Simulation summary

r2SCAN meta-GGA run on Mn₂AuC (manganese gold carbide) in R3̄m, rhombohedral, Li_Au center, dopant: Li, 14.3% finished: average DOS within approximately ±0.4 eV of the Fermi level = 0.376 states/eV per atom, spin polarisation near the Fermi level = -45.83 %, net spin magnetization integrated over the cell = 39.38 Bohr magnetons, maximum spin magnetic moment on a single atom = 2.965 Bohr magnetons